Computed values

gaseous triplet Ru(C6H6)(SiH3)2 by ωB97X-D3(BJ) (remark: a species has a lower, rearranged form; a species is a high-lying triplet, not what would really form) -> electric dipole moment 6.11 D
CoCl₂(101̄4) facet, reaction Co* + 2 Cl* + 2 CH3OH(g) → Co vacancy + Co(OCH3)2(g) + 2 HCl(g) at a top Co atom (originally bonded to 5 Cl), cell area 1.49 nm² by r2SCAN+rVV10 (remark: this method missed its lab check on which materials etch) -> overall reaction energy, normalised to the number of atoms removed 4.29 eV
methylated amorphous SiO₂ with 2.8 Si-CH₃/nm² and 1.4 OH/nm² (model of SiOCH), reaction [CO2]H* + RuO4 → [CO2]ORuO2(OH)* at a full inhibitor layer of HCOOH (bound by HCOOH + OH* → CHO2* + H2O; 1.4 per nm²), surface cell area 1.45 nm², p = 10 Pa by transition-state theory on HSE06-D3(BJ)//r2SCAN+rVV10 (remark: not checked against measurements; one patch of a glass that a learned potential made; the slab may have a lower form; with estimated vibrations) -> Arrhenius activation energy of the surface reaction starting from the adsorbed state at 250 °C 0.79 eV, base-10 logarithm of the unimolecular rate constant from the adsorbed state in s⁻¹ at 250 °C 4.3, log10 kr (reverse reaction, kr in s⁻¹) at 250 °C -15.2, log10 of the fraction of impinging molecules that react at 250 °C -6.4
gas-phase unimolecular decomposition of the RhF₂Cl cation to RhF₂ + Cl⁺ by ωB97M-V//ωB97X-D3(BJ) (remark: not checked against measurements) -> energy change on dissociation at 0 K 3.78 eV
otherwise clean 1 ML Ge/Si(001)-(2×1), reaction Cl* + H* → HCl(g) (recombinative desorption) at neighbouring atoms of two dimers in one row (Ge-Cl and Ge-H), surface supercell of 2.36 nm² by transition-state theory on rev-vdW-DF2//r2SCAN+rVV10 (remark: r2SCAN+rVV10 missed its lab check on barriers; the products lie above the transition state) -> log10 k (k in s⁻¹) at 400 °C 4.8, log10 k (k in s⁻¹) at 600 °C 6.7, log10 k (k in s⁻¹) at 800 °C 7.8, log10 k (k in s⁻¹) at 1000 °C 8.6
iridium in Fm3̄m, niobium replacing iridium at the intrinsic stacking fault on the (111) plane by r2SCAN meta-GGA -> Bader charge of Nb at the site nearest the fault plane 1.62 e, shortest interatomic distance from Nb at the site adjacent to the fault plane (closest site) 2.711 Å, net atomic charge of Nb from Bader analysis, far from the fault 1.63 e, shortest interatomic distance to Nb at a site far from the fault 2.713 Å, relaxation volume far from the fault 2.8 Å3
gaseous MoCp2H⁺, triplet, cation of: bis(cyclopentadienyl)hydridomolybdenum by ωB97X-D3(BJ) -> Hirshfeld charge on Mo 0.57 e, Hirshfeld fragment charge of each Cp 0.25 e, Hirshfeld charge of the monatomic H ligand on the Mo center -0.07 e, Hirshfeld Nα − Nβ for the Mo atom 1.69, Hirshfeld spin population on each cyclopentadienyl ligand 0.15, Hirshfeld spin density on the terminal H of the central Mo atom 0.02
Si₃N₄ (amorphous, surface F: 4.3 nm⁻², surface NH: 4.3 nm⁻²), etch step (*N)2SiF2 + CHF3(g) → (*N)SiF3 + *N(CHF2) (CHF3 breaking the Si-N back bond; once the site has reacted with 1 HF), Si site with initial bond lengths Si-F 1.58, 1.58 Å and Si-N 1.72, 1.74 Å, breaking the 1.72 Å bond, 1.16 nm² cell by transition-state theory on RPBE//r2SCAN+rVV10 (remark: r2SCAN+rVV10 missed its lab check on barriers; its edge-sharing tetrahedra may be unusually reactive; one patch of a glass that a learned potential made; one site of one small amorphous model; the surface is metastable, as it has a lower form) -> log10 of the reaction rate per free site in s⁻¹ from the gas phase at 1 Torr and 25 °C -51.9, log10 of the reaction rate per free site in s⁻¹ from the gas phase at 1 Torr and 250 °C -28.8, log10 of the reaction rate per free site in s⁻¹ from the gas phase at 1 Torr and 600 °C -16.2